First-principles data

r2SCAN on r2SCAN+rVV10 geometries predicts that one Ne atom in a-TiSi2O6 (at one cell's bottleneck, in a ring of 3 Ti, 4 Si and 7 O atoms, centred 2.22 Å from the nearest atom of the undisturbed glass, closest contact Ne to O 2.40 Å) (remark: not checked against measurements; a learned potential made the glass; counted from a lower form of the glass) has a percolation barrier for diffusion through the glass, measured from the deepest site of 0.55 eV.